{"formula": "Al3Ag4", "sg": "I4mm, tetragonal", "case": "(001)-plane biaxial strain: +2.4%", "xc": "revTPSS", "electronic density of states near the Fermi level (within about 0.2 eV) [states/eV per atom]": 0.416}
{"formula": "Y2SeH4", "sg": "R-3m", "xc": "HSE06 hybrid DFT", "computed bandgap [eV]": 1.90}
{"formula": "chromium diarsenide", "sg": "Pnnm, orthorhombic", "xc": "PET-OMat-S (machine-learned potential)", "remark": "not the ground state", "average volume per atom [Å³/atom]": 17.5}
{"formula": "Mo2WSe2Te4", "sg": "P3m1, trigonal", "xc": "r2SCAN+rVV10", "a [Å]": 3.456, "cell length c [Å]": 21.50, "crystallographic density D_x [g/cm³]": 7.798, "average nearest-neighbor distance [Å]": 2.661}
{"formula": "Y3Li2NaS6", "sg": "C2/m, monoclinic", "xc": "PET-OMat-S (machine-learned potential)", "Hill-averaged shear modulus G_H [GPa]": 27.68, "E_VRH [GPa]": 69.16, "Hill-averaged Poisson ratio": 0.249, "longitudinal sound velocity v_l (polycrystalline) [km s⁻¹]": 5.075, "polycrystalline shear wave velocity [km s⁻¹]": 2.934, "Debye temperature (elastic) [K]": 349.6}
{"formula": "Mg6Pb2Se7S", "sg": "Cm, monoclinic", "xc": "r2SCAN meta-GGA", "enthalpy of formation [eV per atom]": -1.21}
{"formula": "Pd6CoCr", "sg": "P4/mmm, tetragonal", "xc": "PET-OMat-S (machine-learned potential)", "remark": "not the ground state", "enthalpy of formation [eV per atom]": -0.01}
{"formula": "CoGaInScO6", "sg": "R3, rhombohedral", "xc": "PBE0", "computed bandgap [eV]": 5.32}
{"formula": "Al2Mg6Sr", "sg": "P4/mmm, tetragonal", "case": "(001)-plane biaxial strain: -0.75%", "xc": "PET-OMAD-S (machine-learned potential)", "average volume per atom [Å³/atom]": 23.8}
{"formula": "ReUB3", "sg": "P6_3/mmc, hexagonal", "case": "(0001)-plane biaxial strain: +3.6%", "xc": "DFT (PBEsol)", "computed bandgap [eV]": 0.00}
{"formula": "Sn4CuMnSc2", "sg": "Amm2, orthorhombic", "case": "keeping the Sc2MnCuGa4 lattice", "xc": "DFT (PBEsol)", "electronic density of states near the Fermi level (within about 0.2 eV) [states/eV per atom]": 0.439}
{"formula": "Eu2H3F", "sg": "P-3m1, trigonal", "xc": "r2SCAN meta-GGA", "remark": "without LO-TO splitting", "maximum zone-center phonon frequency (no LO-TO splitting) [1/cm]": 1177}
{"formula": "Y3PSb2", "sg": "P-3m1, trigonal", "xc": "AM05", "average volume per atom [Å³/atom]": 26.3}
{"formula": "NiCoZr", "sg": "Cmcm, orthorhombic", "case": "keeping the TaCoNi lattice", "xc": "MACE-MPA-0 (machine-learned potential)", "Hill-averaged shear modulus G_H [GPa]": 57.24, "E_VRH [GPa]": 159.2, "Hill-averaged Poisson ratio": 0.390, "longitudinal sound velocity v_l (polycrystalline) [km s⁻¹]": 6.011, "polycrystalline shear wave velocity [km s⁻¹]": 2.549, "Debye temperature (elastic) [K]": 363.7}
{"formula": "WUN4", "sg": "P4/mmm, tetragonal", "case": "(001)-plane biaxial strain: +0.5%", "xc": "revTPSS", "electronic density of states near the Fermi level (within about 0.2 eV) [states/eV per atom]": 0.406}
{"formula": "C18H12N4", "sg": "P-1, triclinic", "case": "(001)-plane biaxial strain: +3%", "xc": "rVV10", "computed E_g (direct) [eV]": 1.531}